r2SCAN predicts that an O atom (bonded to 1 In, 1 Ga and 2 Zn; 3.21 Å from the defect) at interstitial H (charge -1; as a hydroxyl; nearest metals Ga at 2.4 Å, In at 2.5 Å, Ga at 2.8 Å, Ga at 2.9 Å and In at 3.0 Å) in amorphous In-Ga-Zn-O (In:Ga:Zn = 1:2:1) (remark: such values missed their lab check; a learned potential made the glass; it may ionize in a larger cell; metals trap two of the electrons, and in HSE06 such forms are almost never as stable as charge +1; includes a lasting rearrangement of the glass) has a NQCC C_Q for ¹⁷O of 2.32 MHz and an EFG asymmetry parameter η of 0.26.
RPBE//r2SCAN+rVV10 predicts that the reaction Zr* + F* + CH4(g) → Zr(CH3)* + HF(g) at the added Zr atom (originally bonded to 6 F) on β-ZrF4(100) with one added ZrF4 unit (1.54 nm² cell) (remark: not checked against measurements) has a ligand-uptake reaction energy of 2.39 eV.
r2SCAN predicts that a Si dangling bond, Si_3 backbonds, near the SiO2/Si0.75Ge0.25(001) interface with Si0.75Ge0.25 pseudomorphic to Si (0.8 Å into the Si0.75Ge0.25 from interface 2, total charge +1, reaction: Si-H → bare Si + H in a nearby bond) (remark: one path at one site in one model; the products have a lower arrangement; the same calculation in HSE06 missed its lab check) has an energy of the final state relative to the neutral passivated site alone and a hole at the valence edge of Si0.75Ge0.25 of 1.99 eV.
LAK on r2SCAN geometries predicts that an O atom (bonded to 2 Ga; 2.76 Å from the defect) at an O vacancy holding two H (charge 0; as two H on metals; the missing O was bonded to 4 Ga; nearest metals Ga at 1.8 Å, Ga at 2.1 Å, Ga at 2.2 Å, Ga at 2.3 Å and Ga at 3.2 Å) in amorphous Ga2O3 (remark: such values missed their lab check; a learned potential made the glass) has a NQCC C_Q for ¹⁷O of -5.52 MHz.
harmonic transition-state theory on RPBE//rev-vdW-DF2 gives hydrogen transfer from adsorbed N(CH3)2 to the Si-terminated (10-11) surface of hexagonal MoSi2 to form adsorbed CH3NCH2 a log₁₀ of the forward rate constant kf (s⁻¹) at 200 °C of 2.7, a log₁₀ of the forward rate constant kf (s⁻¹) at 300 °C of 4.5, a log₁₀ of the forward rate constant kf (s⁻¹) at 400 °C of 5.8 and a log10 of the site-normalized backward rate constant in s⁻¹ at unit coverages, 300 °C of 5.2.
CCSD(T)//ωB97X-D3(BJ) predicts that the gas-phase dissociative ionization e⁻ + RuO2Cl2 → RuOCl2 + O⁺ + 2 e⁻ (remark: not checked against measurements; some of this molecule's thresholds have a large triples correction; a ground state's spin is unsure; spin-contaminated) has a thermochemical threshold Eth(0 K) of 17.42 eV.
PBEsol ΔSCF on r2SCAN+rVV10 geometries gives a surface N atom (bonded to N and 2 Si; 0.9 Å below the adsorbate-free surface's top heavy atom) beside adsorbed atomic O on pristine β-Si3N4(0001) (surface coverage 0.67 nm⁻²) (remark: its lab check passed, but had no case like this; the surface is metastable, as it has a lower form; a bond of the surface opens) a N 1s core-level binding energy (CLBE, from the surface's pre-adsorption vacuum level, aligned to one measured peak) of 404.17 eV and a nitrogen 1s core-electron binding energy shift (ΔCEBE) from the same level in the substrate of 1.36 eV.
r2SCAN+rVV10//rev-vdW-DF2 gives an overlayer of CH3 on Si-terminated C49-TiSi2(021) (a < c < b setting) (A = 1.36 nm²) (remark: not checked against measurements; the surface itself rearranges; at best metastable in rev-vdW-DF2; may be far too high, as forms that rebuild the surface were set aside) an E_ads per adsorbate at 9.6 nm⁻² (average, negative = bound) of -2.09 eV, an E_ads per adsorbate at 11.1 nm⁻² (average, negative = bound) of -1.88 eV and an E_ads per adsorbate at 11.8 nm⁻² (average, negative = bound) of -1.65 eV.
ωB97M-V/C-PCM//B3LYP-D4 predicts that the aqueous cleavage of the Si-C bond of SiF-CH2 at a corner of the cage Si4(CH2)6, whose other corners bear H (a cluster model of SiC) by F⁻ (3 further explicit waters, etchant at 1 mol/L, associative path) (remark: this method missed its lab check) has a complexation free energy at 25 °C (reactant complex minus separated reactants) of 47.5 kJ/mol, a Gibbs energy of activation Δ‡G for TS1 measured from the isolated reactants (formation of the Si-F bond, 25 °C) of 92.4 kJ/mol, a Gibbs free energy of the intermediate (adduct) relative to the separated reactants at 25 °C of 87.6 kJ/mol, a Gibbs free energy of TS2 (Si–C bond cleavage with 2 H transfers) relative to the separated reactants at 25 °C of 159.1 kJ/mol and a Gibbs free energy of the product complex relative to the separated reactants at 25 °C of -34.1 kJ/mol.
r2SCAN+rVV10 gives Te adatom on free-standing monolayer 2H-WTe2 (remark: the carrier is lower when delocalised; such values missed their lab check) an ε(0/−) − Ev of 1.65 eV, an Ec − ε(0/−) of -0.47 eV and a position of the 0/-1 defect transition level relative to E_vac of -3.23 eV.
rev-vdW-DF2 predicts that SiCl3CH3 adsorbed on Ni/Si-terminated NiSi(111) (remark: this method missed its lab check) has an adsorption energy E_ads (negative = bound) of -0.45 eV and a formation energy ΔEf with respect to gaseous CH4, SiH4, HCl and H2 of -2.83 eV.
PBE0-D3(BJ)//ωB97X-D3(BJ) predicts that the gas-phase dissociative ionization e⁻ + Al(O2CH) → Al + O2CH⁺ (rearranged) + 2 e⁻ (remark: not checked against measurements) has a thermochemical threshold Eth(0 K) of 12.81 eV.
HISS predicts that the self-trapped-hole peroxide state (q = +2) in a-In-Ga-Zn-O with In:Ga:Zn = 2:1:3 (at most a few Å from an O site at E_VBM, starting coordination 3 × Zn (r = 2.00, 2.00, 2.05 Å) + 1 × In (r = 2.14 Å)) (remark: a learned potential made the glass; not checked against measurements, and a related check on crystals missed; one site in one model) has an Ec − ε(2+/0) of 1.92 eV and an ε(2+/0) − Ev of 1.23 eV.
rev-vdW-DF2 gives pseudomorphic V on bare TiN(111), ending in Ti (remark: the same calculation in r2SCAN+rVV10 missed its lab check on wetting; the slab's magnetism may be an artefact) an energy change per atom on transferring metal from its unstrained bulk to monolayer 1 (negative when it wets) of 0.55 eV and a change in surface energy on adding the first monolayer, relative to the bulk metal of 1.14 J m-2.
rev-vdW-DF2 predicts that the conversion of MoCl4* and H* to MoCl3* and HCl* on the mixed Mo–N termination of β-Mo2N(001) (remark: this method missed its lab check; only an estimate, as no saddle converged) has a barrier height from the separately adsorbed reactants of 2.59 eV.
r2SCAN gives antipolar orthorhombic (Pbca) HfO2 co-doped with 3.12 cat.% La and 3.12 cat.% Nb (unstressed, disorder represented by a single Hf30LaNbO64 quasirandom cell) (remark: not checked against measurements) a pseudocubic short-axis length of 5.025 Å, an intermediate pseudocubic lattice parameter of 5.080 Å and a longest pseudocubic lattice parameter of 5.241 Å.